First-principles data

Compound & Symmetry & Theory & Remark & Result \\
\hline
Li2VF6 & P42/mnm & r²SCAN+U & - & mean Li Bader volume 2.9 Å^3; mean V Bader volume 6.4 Å^3; mean F Bader volume 13.4 Å^3 \\
TaTi3 & Imm2, #44 & DFT-r2SCAN & - & bulk modulus B 127 GPa \\
C12H16Cl3Cu3N4 & P-1 & r²SCAN+rVV10 & - & CBM effective mass 8.90 m0 \\
AgPd4La & F-43m, #216 & DFT-r2SCAN & - & imaginary part of the dielectric constant due to interband transitions at 3 eV 11; imaginary part of the dielectric constant due to interband transitions at 5 eV 9.2 \\
NiTl2Br6 & Fm-3m, #225 & r²SCAN+U+rVV10 & - & volume per atom 27.8 Å³ per atom \\
YNiSn4 & Cmmm & DFT-r2SCAN & - & optical absorption per unit volume of a small spherical particle in water between 400 and 700 nm 14 μm²/μm³; optical absorption per unit volume of a small spherical particle in water between 700 and 1350 nm 3.9 μm²/μm³ \\
PtRh4V & Cmmm, #65 & DFT-r2SCAN & - & 450 nm reflectance 75 %; 550 nm reflectance 75 %; 633 nm reflectance 76 %; 650 nm reflectance 77 % \\
Mn23Th6 & Fm-3m, #225 & DFT-r2SCAN & - & volume magnetization μ_0M 0.65 T; spin polarization ratio at the Fermi level 2 % \\
Co2MgSc3 & P4/mmm, #123 & DFT-r2SCAN & metallic, and in good metals electrons carry most of the heat & Pugh ratio (K/G) 1.42; longitudinal speed of sound 5.79 km/s; S-wave velocity V_S 3.49 km/s; average sound velocity 3.86 km/s; T_Debye 435 K; glass limit of κ_lat 1.0 W/m·K \\
IrFeLaGe2 & I-4m2, #119 & DFT-r2SCAN & - & average spin moment per Fe atom including induced moments 3.11 μB \\
Al4Cu3PtY2 & P-4m2, #115 & DFT-r2SCAN & - & minimum Cu–Al interatomic distance 2.39 Å; minimum Pt–Al interatomic distance 2.46 Å; minimum Y–Cu interatomic distance 3.15 Å \\
C12H8FeN10 & C2/m, #12 & DFT-HSE06 & - & computed direct gap E_g^dir 2.94 eV; computed energy gap including spin-orbit interaction 2.90 eV \\
Fe2LuB2 & I4/mmm, #139 & DFT-r2SCAN & - & per-atom electron population of the occupied B(2p) states 2.6; band center ε_2p − E_F of occupied B states -3.41 eV \\
In5Ga4Sn & Cm & DFT-r2SCAN & - & volume per atom 23.9 Å³ per atom \\
Cu2RaO4 & I41/a, #88 & r²SCAN + SOC & - & SOC-induced valence-band spin splitting 0.00 meV; valence-band spin-splitting coefficient α 0.00 eV Å; conduction band spin-splitting energy 0.00 meV; conduction-band spin-splitting constant α 0.00 eV Å \\
Ti2WFe5B2 & P4/mbm & DFT-r2SCAN & - & imaginary part of the dielectric constant due to interband transitions at 3 eV 24; imaginary part of the dielectric constant due to interband transitions at 5 eV 11 \\
Al5Pd3Mg2 & Cmc21, #36 & DFT-r2SCAN & - & per-atom electron population of the occupied Pd(4d) states 9.4; band center ε_4d − E_F of occupied Pd states -4.21 eV; per-atom electron population of the occupied Al(3p) states 2.4; band center ε_3p − E_F of occupied Al states -3.64 eV \\
Ni5MnTe & P4/mmm, #123 & DFT-r2SCAN & - & unscreened intraband plasma energy 3.57 eV; lowest volume plasmon energy E_p 16.19 eV; LSPR quality factor −ε′/ε″ (λ = 633 nm) 0.50; solar absorptance of an opaque sample 34 %; luminous transmittance of a 10 nm thick film 22 %; width of the photon-energy range with hyperbolic dispersion 0.00 eV \\
HfNiBaS3 & Cmcm, #63 & DFT-r2SCAN & - & N(E_F) with SOC 0.09 per eV per atom \\
Sr4N2ICl & R-3m & r²SCAN+rVV10 & - & minimum Sr–N interatomic distance 2.63 Å; minimum Sr–Cl interatomic distance 3.12 Å; minimum Sr–I interatomic distance 3.42 Å \\
C11H17Br2InN4OS & P-1 & r²SCAN+rVV10 & - & valence-band separation E_v1 − E_v2 0.11 eV \\
MnNiCuO4 & Imma, #74 & r²SCAN+U & - & volume per atom 10.1 Å³ per atom \\
LuCm3V4O16 & C222, #21 & DFT-r2SCAN & - & volume per atom 13.9 Å³ per atom \\
AgCs3F7 & P4/mbm, #127 & DFT-r2SCAN & - & net spin moment 0.09 μB/atom \\